formula  symmetry  functional  remark  result
MnCuGa2  P4/mmm  PET-OMat-S (machine-learned potential)  -  frequency of the lowest Γ-point optical mode (negative values denote imaginary frequencies) 96.46 1/cm
W4Se5Te3  P3m1, trigonal  PET-OMAD-S+D3(BJ) (machine-learned potential)  without LO-TO splitting  ω_max(Γ) 300 1/cm